Computed values

formula	space group	system	theory	remark	result
cuprite (copper(I) oxide)	-	+3% equibiaxial strain in (111)	PET-MAD-S 1.6 (machine-learned potential)	-	ΔE vs. the undeformed cell 4.155 meV/atom; half-trace of the in-plane stress tensor (compression negative) 2.056 GPa
AlGaCu2O4	C2/m, #12	-1.5% equibiaxial strain in (001)	GGA-PBE	-	ΔE vs. the undeformed cell 6.503 meV/atom
α-silicon nitride	-	-3% equibiaxial strain in (0001)	PET-MAD-S 1.6 (machine-learned potential)	-	ΔE vs. the undeformed cell 28.77 meV/atom; half-trace of the in-plane stress tensor (compression negative) -15.13 GPa
Al7Ni5Co2	P2/m, #10	+2.4% equibiaxial strain in (010)	MEAM (force field)	-	ΔE vs. the undeformed cell 8.843 meV/atom; half-trace of the in-plane stress tensor (compression negative) 4.395 GPa
AlGaAsSb	P3m1, #156	+2.4% axial strain in the [1-100] direction	PBE+D3	-	ΔE vs. the undeformed cell 3.895 meV/atom; σ (uniaxial, tension positive) 2.015 GPa
rock salt scandium nitride	Fm-3m, #225	-3% equibiaxial strain in (001)	TPSS	-	ΔE vs. the undeformed cell 35.53 meV/atom; half-trace of the in-plane stress tensor (compression negative) -17.11 GPa
W2MoSi6	C222	+1.6% biaxial strain in the (100) plane, other dimensions held	PET-MAD-S 1.6 (machine-learned potential)	-	ΔE vs. the undeformed cell 9.988 meV/atom; half-trace of the in-plane stress tensor (compression negative) 7.397 GPa
Pd2Si	Fm-3m	+1% biaxial strain in the (001) plane	PET-OMat-S (machine-learned potential)	-	ΔE vs. the undeformed cell 1.441 meV/atom; half-trace of the in-plane stress tensor (compression negative) 1.586 GPa
Ti2CN	Pmmn, #59	+1.6% strain along the [010] axis, no transverse cell relaxation	PET-OMat-S (machine-learned potential)	-	ΔE vs. the undeformed cell 3.841 meV/atom; σ (uniaxial, tension positive) 7.472 GPa
AgNaH2O2	P21212, #18	+3% axial strain in the [100] direction	GGA-PBEsol	-	ΔE vs. the undeformed cell 1.032 meV/atom; σ (uniaxial, tension positive) 1.196 GPa
indium monosulfide	-	two-dimensional crystal, under an in-plane biaxial strain of +1.6%	revTPSS	-	ΔE vs. the undeformed cell 2.325 meV/atom; mean normal membrane stress (tension positive) 1.141 N/m
Bi5Sb3	R3m	+0.8% uniaxial strain along [11-20]	GGA-PBE	-	ΔE vs. the undeformed cell 0.265 meV/atom; σ (uniaxial, tension positive) 0.396 GPa
GeSi8C	Imm2, #44	[010], [100] shear strain component = +1.12%	PET-OMAD-S (machine-learned potential)	-	ΔE vs. the undeformed cell 0.315 meV/atom; tangential stress 0.475 GPa
alpha-quartz GeO2	P3221	-0.75% uniaxial strain along [1-100]	SevenNet-0 (machine-learned potential)	-	ΔE vs. the undeformed cell 0.123 meV/atom; σ (uniaxial, tension positive) -0.370 GPa
CsK2	P63/mmc	-2% biaxial strain in the (0001) plane	GGA-PBEsol	doubtful	ΔE vs. the undeformed cell 3.185 meV/atom
SiSn	Pmma, #51	-2.4% equibiaxial strain in (100)	GGA-PBEsol	-	ΔE vs. the undeformed cell 13.63 meV/atom; half-trace of the in-plane stress tensor (compression negative) -3.289 GPa
Pt3Pd	Pm-3m, #221	[110], [001] shear strain component = +3.6%	MACE-MPA-0 (machine-learned potential)	-	ΔE vs. the undeformed cell 5.032 meV/atom; tangential stress 2.892 GPa
GeBi4Te7	P-3m1, #164	[1-100], [0001] shear strain component = +4.5%	GFN1-xTB (tight binding)	-	ΔE vs. the undeformed cell 7.853 meV/atom; tangential stress 2.056 GPa
trititanium aluminide	P63/mmc, #194	[0001], [1-100] shear strain component = +1.2%	r²SCAN+rVV10	-	ΔE vs. the undeformed cell 0.499 meV/atom; tangential stress 0.811 GPa
AlHf3N	Cmcm, #63	+1.5% equibiaxial strain in (001)	PET-OMat-S (machine-learned potential)	-	ΔE vs. the undeformed cell 6.590 meV/atom; half-trace of the in-plane stress tensor (compression negative) 3.938 GPa
Al3CoIr2	C2/m, #12	-1.2% axial strain in the [010] direction	SevenNet-0 (machine-learned potential)	-	ΔE vs. the undeformed cell 0.457 meV/atom; σ (uniaxial, tension positive) -0.918 GPa
CuMnO2	C2/m	+1.5% uniaxial strain along [010]	SevenNet-l3i5 (machine-learned potential)	-	ΔE vs. the undeformed cell 1.235 meV/atom; σ (uniaxial, tension positive) 2.153 GPa
CoNb	Pm-3m, #221	+1% strain along the [111] axis, no transverse cell relaxation	MACE-MPA-0 (machine-learned potential)	-	ΔE vs. the undeformed cell 1.122 meV/atom; σ (uniaxial, tension positive) 2.426 GPa
Co2PtNiSi4	Pm	-0.5% biaxial strain in the (001) plane	PET-OMat-S (machine-learned potential)	-	ΔE vs. the undeformed cell 0.571 meV/atom; half-trace of the in-plane stress tensor (compression negative) -1.444 GPa
GaInN2	P3m1, #156	ε_biax = +3% in the (11-20) plane, all other strains zero	PET-OMAD-S (machine-learned potential)	-	ΔE vs. the undeformed cell 25.31 meV/atom; half-trace of the in-plane stress tensor (compression negative) 9.450 GPa
Pb5Se2Te3	C2/m	+1% biaxial strain in the (001) plane, other dimensions held	DFT-LDA	-	ΔE vs. the undeformed cell 2.414 meV/atom; half-trace of the in-plane stress tensor (compression negative) 1.255 GPa
wurtzite indium antimonide	-	+0.5% equibiaxial strain in (11-20)	GGA-PBE	-	ΔE vs. the undeformed cell 0.372 meV/atom; half-trace of the in-plane stress tensor (compression negative) 0.343 GPa
2H-silicon carbide	P63mc, #186	-1% equibiaxial strain in (0001)	GFN1-xTB (tight binding)	-	ΔE vs. the undeformed cell 3.542 meV/atom; half-trace of the in-plane stress tensor (compression negative) -5.082 GPa
Mg6SiSnGe	Imm2, #44	ε_biax = +2.4% in the (010) plane, all other strains zero	PET-OMat-S (machine-learned potential)	-	ΔE vs. the undeformed cell 8.473 meV/atom; half-trace of the in-plane stress tensor (compression negative) 2.421 GPa
Sn7Si5	P3m1, #156	ε_biax = -3% in the (0001) plane, all other strains zero	GGA-PBE	doubtful	ΔE vs. the undeformed cell 20.24 meV/atom
rock salt lithium chloride	-	+2% equibiaxial strain in (110)	PET-OMAD-S (machine-learned potential)	-	ΔE vs. the undeformed cell 2.836 meV/atom; half-trace of the in-plane stress tensor (compression negative) 1.370 GPa
Sc2Hf5ZrN2	Amm2	-2.25% biaxial strain in the (100) plane	PET-OMat-S (machine-learned potential)	-	ΔE vs. the undeformed cell 13.38 meV/atom; half-trace of the in-plane stress tensor (compression negative) -5.345 GPa